{"compound": "reaction CH3CH2OH* + Cl* → CH3CH2O* + HCl* on Ir(111) precovered with 7.8 Cl per nm²", "system": "1.03 nm² cell", "method": "rev-vdW-DF2", "remark": "not checked against measurements; the layer rearranges into a higher form than its reference, and a lower one may exist; the search may have missed a lower arrangement of the layer", "surface reaction energy ΔE, each adsorbate in its own cell [eV]": 0.95}
{"compound": "reaction Ru(acac)2(CO)* → Ru(acac)(CO)* + acac* on Al/Ru-terminated RuAl(110)", "system": "acac: acetylacetonate", "method": "optB88-vdW//rev-vdW-DF2", "remark": "this method puts whole depositions too far uphill", "surface reaction energy ΔE, each adsorbate in its own cell [eV]": -0.45}
{"compound": "Na2Si2O5 in non-crystalline form", "system": "reaction Si-O + HF → Si-F + H-O of one molecule with one Si-O bond, at one 1.67 Å bond picked as typical, with the attacked Si bonded to 4 O, and the leaving O to 2 Si at an angle of 128° to the bond", "method": "PBE0-D3(BJ) on r2SCAN+rVV10 geometries", "remark": "the same calculation in r2SCAN+rVV10 missed its lab check on reaction energies; a learned potential made the glass; other bonds change too; the search is unsure in glasses with a metal", "reaction energy ΔE referenced to the isolated molecule and the bare glass, negative if favorable [eV]": -0.24}
{"compound": "splitting of surface-bound SiH3Cl into surface-bound SiH2Cl and one hydrogen adatom on the Si termination of C54-TiSi2(111) precovered with N(CH3)2 at an areal density of 3.7 nm⁻²", "system": "1.36 nm² cell", "method": "r2SCAN+rVV10//rev-vdW-DF2", "remark": "not checked against measurements; an adsorbed state may be short-lived; it may split as it lands; the layer rearranges into a higher form than its reference, and a lower one may exist", "surface reaction energy ΔE, each adsorbate in its own cell [eV]": -0.17}
{"compound": "(2×1) Si(100) with one hydrogen atom chemisorbed on each atom of the surface dimers", "system": "etch step (*Si)2(*SiH)SiH + H(g) → (*Si)2SiH2 + *SiH (H• breaking the Si-Si dimer bond; doped with P; P in place of a subsurface Si, two bonds from the site), 1.18 nm² cell", "method": "RPBE//r2SCAN+rVV10", "remark": "not checked against measurements; a state is metallic, and so sensitive to the k-mesh; for very heavy doping, and the dopant's effect is uncertain by about 0.1 eV", "E_rxn (product minus isolated reactants) [eV]": -1.74}
{"compound": "GaN(0001) with 0.75 ML Cl (relative to top-layer Ga)", "system": "etch step *GaCl2 + *N + HF(g) + HF(g) → *GaCl2-F + *N-H + HF(g), where F is shared with Ga and Ga (HF splitting its H-F bond over GaCl2 and N, with a second HF as the proton's relay), 1.05 nm² cell", "method": "rev-vdW-DF2//r2SCAN+rVV10", "remark": "not checked against measurements; other bonds change too; the polar slab has an unscreened field", "energy of the separated products relative to the separated reactants, at the most favourable site found [eV]": 0.58}
{"compound": "clean (110) surface of AlAs", "system": "reaction GaCl3(g) → GaCl2* + Cl* (dissociative adsorption; GaCl2 goes to the As atom and Cl to the Al atom) at two bonded surface atoms (bare Al and bare As), 1.36 nm² cell", "method": "RPBE//r2SCAN+rVV10", "remark": "not checked against measurements; other bonds change too", "relative energy of the product (non-interacting reactants taken as zero) [eV]": -1.19}
{"compound": "otherwise H-covered Si(001)-2×1", "system": "reaction Ga(CH3)2* + H* → GaCH3* + CH4(g) (elimination from an adsorbed fragment; the group's CH3 leaves with the other site's H) at neighbouring atoms of two dimers in one row (Ge-Ga(CH3)2 and Ge-H), 2.36 nm² cell", "method": "RPBE//r2SCAN+rVV10", "remark": "not checked against measurements", "reaction energy to the separated products [eV]": -0.18, "reaction energy to the adsorbed products, before desorption [eV]": -0.11, "gaseous product desorption energy [eV]": -0.06}
{"compound": "otherwise adsorbate-free InP(110) surface", "system": "reaction H* + H* → H2(g) (recombinative desorption) at two top atoms that face each other across a trough (In-H and P-H), 1.47 nm² cell", "method": "rev-vdW-DF2//r2SCAN+rVV10", "remark": "not checked against measurements", "reaction energy to the separated products [eV]": -0.14, "reaction energy to the adsorbed products, before desorption [eV]": -0.21, "product desorption energy [eV]": 0.07}
{"compound": "NH3* dissociation to NH2* + H* on NH/Mo(321) with 14.4 NH species/nm²", "system": "1.11 nm² cell", "method": "rev-vdW-DF2", "remark": "not checked against measurements; the search may have missed a lower arrangement of the layer", "surface reaction energy ΔE, each adsorbate in its own cell [eV]": -1.39}
{"compound": "ScF3(100), fivefold site", "system": "ligand transfer F* + AlCl(CH3)2 → Cl* + AlF(CH3)2, which hands Cl to a top Sc atom (originally bonded to 5 F; already with 1 Cl in place of as many F), 1.62 nm² cell", "method": "rev-vdW-DF2//r2SCAN+rVV10", "remark": "not checked against measurements; other bonds change too", "ΔE_reaction, most strongly bound state found to noninteracting products [eV]": 2.27}
{"compound": "GaF3(01-12), fivefold site", "system": "ligand transfer F* + AlCl(CH3)2 → Cl* + AlF(CH3)2, which hands Cl to a top Ga atom (originally bonded to 5 F), 2.01 nm² cell", "method": "rev-vdW-DF2//r2SCAN+rVV10", "remark": "not checked against measurements; the ligand ends on another atom", "ΔE_reaction, most strongly bound state found to noninteracting products [eV]": 2.23}
{"compound": "Mo(NH3)P(PF3)2(ad) → Mo(NH3)(PF3)2(ad) + P(ad) on β-Mo2N(001) (Mo/N-terminated)", "method": "rev-vdW-DF2", "remark": "this method puts whole depositions too far uphill", "surface reaction energy ΔE, each adsorbate in its own cell [eV]": 0.14}
{"compound": "(2×1) Ge(100) with one hydrogen atom chemisorbed on each atom of the surface dimers", "system": "etch step (*Ge)2(*GeH)GeF + F2(g) → (*Ge)(*GeH)GeF2 + *GeF (F2 breaking the Ge-Ge back bond), 1.28 nm² cell", "method": "RPBE//r2SCAN+rVV10", "remark": "not checked against measurements", "E_rxn (product minus isolated reactants) [eV]": -5.10}
{"compound": "the reaction SiH4* → SiH3* + H* on Si-terminated Mo3Si(110) precovered with 17.7 F per nm²", "system": "1.35 nm² cell", "method": "RPBE//rev-vdW-DF2", "remark": "not checked against measurements; the surface itself rearranges; it may split as it lands; the layer rearranges into a higher form than its reference, and a lower one may exist", "surface reaction energy ΔE, each adsorbate in its own cell [eV]": 2.19}
{"compound": "hydroxylated α-Al2O3(0001) with 15.3 bridging OH per nm²", "system": "reaction O-H* + Al(acac)3 → O-Al(acac)2* + Hacac (first ligand exchange), 1.37 nm² cell", "method": "r2SCAN+rVV10", "remark": "not checked against measurements; other bonds change too", "overall reaction energy ΔE (isolated reactants → isolated products) [eV]": 0.03, "ΔE_rxn from separated reactants to products still adsorbed on the surface [eV]": -0.58, "gaseous product desorption energy [eV]": 0.60}
{"compound": "the reaction HfCp(NH)Cl2* → HfCpCl2* + NH* on Hf/N-terminated HfN(100)", "method": "rev-vdW-DF2", "remark": "this method puts whole depositions too far uphill", "surface reaction energy ΔE, each adsorbate in its own cell [eV]": 1.38}
{"compound": "reaction NiCl2* + Zn* → NiCl* + ZnCl* on the Ni(111) surface", "method": "optB88-vdW//rev-vdW-DF2", "remark": "this method puts whole depositions too far uphill", "surface reaction energy ΔE, each adsorbate in its own cell [eV]": 0.33}
{"compound": "reaction Cu(hfac)(vtms)* → Cu(hfac)* + vtms* on Al/Cu-terminated η2-CuAl(001) (axes b < c < a)", "system": "hfac: hexafluoroacetylacetonate, vtms: vinyltrimethylsilane, SiC5H12", "method": "rev-vdW-DF2", "remark": "this method puts whole depositions too far uphill", "surface reaction energy ΔE, each adsorbate in its own cell [eV]": -0.63}
{"compound": "the reaction AlCl2* + NiCl2* → AlCl3* + NiCl* on Al-terminated NiAl(100)", "method": "r2SCAN+rVV10//rev-vdW-DF2", "remark": "this method puts whole depositions too far uphill", "surface reaction energy ΔE, each adsorbate in its own cell [eV]": -0.09}
{"compound": "clean GaAs(001)-c(4×4)β surface", "system": "reaction NH2N(CH3)2(g) → NH2* + N(CH3)2* (dissociative adsorption) at the two atoms of one dimer (bare As and bare As), the dimer is the middle one of its block, 1.28 nm² cell", "method": "r2SCAN+rVV10", "remark": "not checked against measurements; other bonds change too", "energy change on going from the separated reactants to the product [eV]": -0.13}
{"compound": "B-doped silica glass with B/Si = 4/15 (simulated as Si30B8O72)", "system": "reaction Si-O + NH3 → Si-NH2 + H-O of one molecule with one Si-O bond, at one 1.63 Å bond picked for a low transition state and for a low product, with the attacked Si bonded to 4 O, and the leaving O to 1 B and 1 Si at an angle of 137° to the bond", "method": "rev-vdW-DF2 on r2SCAN+rVV10 geometries", "remark": "the same calculation in r2SCAN+rVV10 missed its lab check on reaction energies; the glass is a bond-switching model", "reaction energy ΔE referenced to the isolated molecule and the bare glass, negative if favorable [eV]": -0.20}
{"compound": "Rh(CO)2* → Rh(CO)* + CO* on the Al/Rh-terminated RhAl(110) surface with 11.9 preadsorbed Al atoms/nm²", "system": "1.01 nm² cell", "method": "optB88-vdW//rev-vdW-DF2", "remark": "this method puts whole depositions too far uphill; the surface itself rearranges", "surface reaction energy ΔE, each adsorbate in its own cell [eV]": -0.33}
{"compound": "amorphous La2Si2O7", "system": "reaction La-O + HBr → La-Br + H-O of one molecule with one La-O bond, at one 2.64 Å bond picked for a low product, with the attacked La bonded to 9 O, and the leaving O to 3 La at angles of 95° and 138° to the bond", "method": "r2SCAN on r2SCAN+rVV10 geometries", "remark": "the same calculation in r2SCAN+rVV10 missed its lab check on reaction energies; a learned potential made the glass; other bonds change too; the search is unsure in glasses with a metal; the molecule falls apart with no barrier; the attacked bond doesn't fully break", "reaction energy ΔE referenced to the isolated molecule and the bare glass, negative if favorable [eV]": -1.54}